Computed values

Formula & Space group & Theory & Remark & Energy of mixing from CuSiO3 and CuSiS3 in the Pmma structure [meV/atom] \\
\hline
Cu2Si2S3O3 & Pmm2 & r²SCAN+SOC & doubtful: it includes the strain energy of another functional's geometry & 131.3 \\